| Formula | Case | Functional | Remark | Reaction energy for Si doping from alpha-cristobalite, expelling monoclinic-phase HfO₂ [eV per Si] |
|---|---|---|---|---|
| a free-standing (001) film of 6 cation layers cut from antipolar orthorhombic (Pbca) Hf0.5Zr0.5O2 | indexed on a 10.0 × 5.2 × 5.1 Å cell, Hf and Zr in alternate planes, bare, doped with 1 Si for Hf per 53 Å² cell, dopants in the outermost cation layer | one-shot HSE06 on r²SCAN+rVV10 orbitals and geometries | not checked against measurements | -0.335 |